Calculated properties

We ran PBEsol at r2SCAN's lattice on a Ge–Mg defect pair (Ge_Si–Mg_Si) in beta-N₄Si₃ (charge -1, Cs symmetry, local vibrational mode: the highest of 2, mostly of atoms other than the defect's Mg) and found that its harmonic vibrational wavenumber is 1192 cm⁻¹.

When layered perovskite Sr₄Ti₃O₁₀ (Ruddlesden-Popper type) with Zr occupying 2 of the Ti sites in every 2 formula units (lowest arrangement found, stress-free, space group P21/c) is calculated with HSE06 on r2SCAN+rVV10 geometries (remark: not checked against measurements; the Ruddlesden-Popper cell can't hold tilts that may lower it), the calculated band gap is 3.5 eV.

We ran LAK with a full core hole on r2SCAN geometries on an O atom (neighbours Ga at 1.85 Å (which has 4 O), Ga at 1.89 Å (4 O), Ga at 1.98 Å (5 O), In at 2.49 Å (6 O); 2.43 Å from the defect) at an O vacancy (charge +2; the missing O was bonded to 1 In, 2 Ga and 1 Zn; nearest metals In at 2.0 Å, Ga at 2.3 Å, Zn at 2.4 Å, Ga at 2.4 Å and In at 2.7 Å) in non-crystalline In–Ga–Zn oxide with [In]:[Ga]:[Zn] = 1:3:2 (1 eV broadening, energy scale calibrated to ZnO's measured peak) (remark: such values missed their lab check; a learned potential made the glass; includes a lasting rearrangement of the glass) and found that its O K-edge XANES onset energy at σ = 0.25 Mb is 533.06 eV, its centroid energy of the O K-edge absorption spectrum between 528 and 548 eV is 539.06 eV, its energy position of peak 1 of 3 in the O K-edge X-ray absorption near-edge structure is 534.8 eV, its absorption peak position E_peak at the O K edge (peak 2 of 3) is 537.8 eV and its energy position of peak 3 of 3 in the O K-edge absorption spectrum is 542.6 eV.

When Mo(CH₂CHCHCH₂)₃ + O₃ + H₂ thermal ALD of Mo on an Mo(110) substrate, reactants dosed in the order listed (doses: 10 Pa for 2 s then 100 Pa for 10 s then 100 Pa for 10 s, with 5 s purges) is calculated with a mean-field microkinetic model on rev-vdW-DF2 (worse than guessing on published processes) (remark: this model missed its lab check; depends on steps whose barriers are unknown; the precursor already loosens a ligand as it lands; the model has no sink for the precursor's carbon, so any that stays limits growth; saturation is unsure, as dense layers rebuild the surface; self-limited growth, with solid MoO2 favoured; not yet steady), the net Mo GPC at 300 °C is 1.0 atoms/nm².

We ran r2SCAN + one-dimensional multiphonon theory with HSE06 coupling on a Ga–vacancy defect pair (Ga_Al–V_O) in alpha-Al₂O₃ (net spin 0 μB at charge +2 and 1 μB at charge +1, in a metastable form at charge +2) (remark: one charge is never the lowest (negative U); other routes probably dominate; such values missed their lab check badly, and real capture can be far faster) and found that its hole trapping cross-section at 300 K, direct multiphonon mechanism, trap charge +1 before capture is 2.4e-21 cm².

When a free-standing (111) film of 6 cation layers cut from polar orthorhombic (Pca21) HfO2 (polar axis c, with 1 × (OH⁻ added on the positive face and H⁺ added on the negative face), doped with 1 La for Hf and 1 interstitial H per 45 Å² cell, dopants in the middle layers) is calculated with r2SCAN+rVV10 (remark: not checked against measurements), the dopant formation energy with H₂O and hexagonal La₂O₃ as sources and monoclinic HfO₂ as sink is 0.565 eV per La.

When gaseous OsOF2 (name: difluorooxoosmium) is calculated with binary-encounter-Bethe (BEB) theory on G0W0 levels//ωB97X-D3(BJ) (remark: not checked against measurements), the total electron ionization cross section at 10 eV is 0.00367 Å², the total electron ionization cross section at 12 eV is 0.354 Å², the total electron ionization cross section at 15 eV is 0.889 Å², the total electron ionization cross section at 20 eV is 2.47 Å², the total electron ionization cross section at 30 eV is 5.16 Å² and the total electron ionization cross section at 50 eV is 7.73 Å².

When the gas-phase oxidative addition WCp2 + SiH4 → WH(SiH3)Cp2 is calculated with transition-state theory with Eckart tunneling on ωB97M-V//ωB97X-D3(BJ) (remark: this method missed its lab check on rates; spin-contaminated; needs a change of spin, so may be far slower; another path, which needs no crossing of spins, may set the rate; may be far slower at low pressure; strong spin-orbit coupling is left out), the base-10 logarithm of the bimolecular rate constant in cm³ molecule⁻¹ s⁻¹ for the singlet path at 100 °C in the high-pressure limit is -17.3, the base-10 logarithm of the bimolecular rate constant in cm³ molecule⁻¹ s⁻¹ for the singlet path at 200 °C in the high-pressure limit is -16.3, the base-10 logarithm of the bimolecular rate constant in cm³ molecule⁻¹ s⁻¹ for the singlet path at 300 °C in the high-pressure limit is -15.6 and the base-10 logarithm of the bimolecular rate constant in cm³ molecule⁻¹ s⁻¹ for the singlet path at 400 °C in the high-pressure limit is -15.1.

We ran optB88-vdW//rev-vdW-DF2 on the elementary step SiH₂I₂* → SiH₂I* + I* on the Si termination of TaSi₂(101̄2) at 7.9 nm⁻² Br precoverage (1.53 nm² cell) (remark: not checked against measurements; the surface itself rearranges; an adsorbed state may be short-lived; it may split as it lands; the layer rearranges into a higher form than its reference, and a lower one may exist; the layer has a lower arrangement that the search missed; may include a further rebuilding of the surface) and found that its ΔEr (each adsorbed species calculated separately) is 0.69 eV.

When Ge dangling bond back-bonded to two Ge and one O near the Al₂O₃/Ge(001) interface (0.9 Å into the Ge from interface 1, the upper (001) face of Ge against Al2O3, total charge 0, reaction: Ge• + HF → Ge-F + H) is calculated with r2SCAN+rVV10 (remark: one path at one site in one model; not checked against measurements), the reaction energy from isolated reactants to isolated products is 0.81 eV.

When an In–N defect pair (In_Sn–N_O) in rutile O₂Sn (in its lowest form at each charge) is calculated with HSE06 (remark: the pair may not be bound; the supercell may bias an open shell's anisotropy; not checked against measurements), the slope of defect formation energy vs. (001) biaxial tensile strain, charge state -1, Fermi level at VBM is -118 meV/% and the slope of defect formation energy vs. tensile strain, uniaxial stress along [100], charge -1, Fermi level at the valence band edge is -25 meV/%.

When a slab model of the orthorhombic Pbcn ZrO₂ (010) surface (free-standing, 6 cation layers) (indexed on a 5.0 × 5.6 × 5.2 Å cell, with 1 H2O taken up on each face per 26 Å² cell) is calculated with r2SCAN+rVV10 (remark: this method missed its lab check; the Pbcn crystal isn't quite a minimum; the bare film is only metastable; it may have no barrier to the lower form; only metastable), the E_ads per H₂O on the clean slab (negative if exothermic) is -3.400 eV.

We ran HSE06 on Zr on B's site in BN (F-43m) (neutral, 1 unpaired electron) (remark: from a small supercell, whose images affect the defect strongly; the force constants are rough) and found that its minimum principal value of the onsite force-constant tensor Φii of the zirconium atom is 31.6 eV/Å², its middle eigenvalue of the on-site force-constant matrix of Zr is 33.2 eV/Å² and its Zr self-force constant along the stiffest principal axis is 46.3 eV/Å².

When an O vacancy with added 2 F near the interface of amorphous HfO2 on monolayer MoS2 (1.1 Å into the amorphous HfO2 from interface 1) is calculated with HISS (remark: one site in one model; shallow levels aren't counted), the energetically favoured defect charge q throughout the energy gap of single-layer MoS₂ is 0.00 e.

When Zn diffusion along the coincidence interface of Cu(111) with C-terminated 3C-SiC(-1-1-1) (matched at 13:9 surface cells, rotated by 13.9°, SiC strained by -1.4% and -1.4%) is calculated with PBEsol (remark: the same calculation in r2SCAN missed its lab check; an idealized interface), the solute segregation energy from the preferred site in bulk copper (negative for binding) is -0.06 eV.

We ran r2SCAN on interstitial Mg at the core of the pure screw threading dislocation with b = [0001] in hexagonal AlN (aluminum nitride) (No. 186) (Burgers vector [0001], line along [0001], lowest core structure found, one defect per 10.0 Å of line) (remark: this method missed its lab check in Si; the core shifts or is rebuilt, so it depends on the defects' spacing) and found that its binding energy to the dislocation (positive = attractive) at a Fermi level 1.18 eV above the VBM is 4.37 eV and its binding energy to the dislocation (positive = attractive) at a Fermi level 3.33 eV above the VBM is 8.42 eV.